Formula & Case & Functional & Remark & Result \\
\hline
clean Si(001)-2x1 surface whose first and second atomic layers are Ge & reaction GeH4(g) → GeH3* + H* (dissociative adsorption) at the two atoms of one dimer (bare Ge and bare Ge), in-plane supercell area 2.36 nm² & transition-state theory on RPBE//r2SCAN+rVV10 & r2SCAN+rVV10 missed its lab check on barriers & log10 of the reaction rate per free site in s⁻¹ from the gas at 1 Torr and 400 °C -3.5; log10 of the reaction rate per free site in s⁻¹ from the gas at 1 Torr and 600 °C -1.9; log10 of the reaction rate per free site in s⁻¹ from the gas at 1 Torr and 800 °C -0.9; log10 of the reaction rate per free site in s⁻¹ from the gas at 1 Torr and 1000 °C -0.1 \\
amorphous SiO2 slab with an areal density of 4.1 OH per nm² & etch step (*O)2SiF2 + HCl(g) → (*O)SiClF2 + *OH (HCl breaking the Si-O back bond; once the site has reacted with 1 HF), starting geometry around one Si atom: Si-F bonds of 1.57 and 1.57 Å, Si-O bonds of 1.61 and 1.61 Å, in a cell of 1.45 nm² & transition-state theory on ωB97M-V//r2SCAN+rVV10 & r2SCAN+rVV10 missed its lab check on barriers; one patch of a glass that a learned potential made; one site of one small amorphous model; the surface is metastable, as it has a lower form & log10 of the reaction rate per free site (s⁻¹) from the gas at 1 Torr and 25 °C -16.3; log10 of the reaction rate per free site (s⁻¹) from the gas at 1 Torr and 250 °C -8.6; log10 of the reaction rate per free site (s⁻¹) from the gas at 1 Torr and 600 °C -4.4; log10 of the rate coefficient in s⁻¹ for crossing the activation barrier from the adsorbed state, 25 °C -12.5; log10 of the rate coefficient in s⁻¹ for crossing the activation barrier from the adsorbed state, 250 °C -2.1; log10 of the rate coefficient in s⁻¹ for crossing the activation barrier from the adsorbed state, 600 °C 3.4 \\
Si(100)-(2×1), with one Br on each dimer atom & etch step (*Si)2(*SiBr)SiBr + HBr(g) → (*Si)2SiBr2 + *SiHBr (HBr breaking the Si-Si dimer bond), 1.18 nm² cell & transition-state theory on r2SCAN+rVV10 & this method missed its lab check on barriers & log10 of the reaction rate per free site (s⁻¹) from the gas at 1 Torr and 25 °C -27.5; log10 of the reaction rate per free site (s⁻¹) from the gas at 1 Torr and 250 °C -14.6; log10 of the reaction rate per free site (s⁻¹) from the gas at 1 Torr and 600 °C -7.6; log10 of the rate coefficient in s⁻¹ for crossing the activation barrier from the adsorbed state, 25 °C -21.6; log10 of the rate coefficient in s⁻¹ for crossing the activation barrier from the adsorbed state, 250 °C -7.6 \\
Ge(100)-(2×1), with one H on each dimer atom & etch step (*Ge)2(*GeH)GeF + HCl(g) → (*Ge)2GeClF + *GeH2 (HCl breaking the Ge-Ge dimer bond), 1.28 nm² cell & transition-state theory on RPBE//r2SCAN+rVV10 & r2SCAN+rVV10 missed its lab check on barriers & log10 of the reaction rate per free site in s⁻¹ from the gas phase at 1 Torr and 25 °C -19.0; log10 of the reaction rate per free site in s⁻¹ from the gas phase at 1 Torr and 250 °C -9.3; log10 of the reaction rate per free site in s⁻¹ from the gas phase at 1 Torr and 600 °C -4.1 \\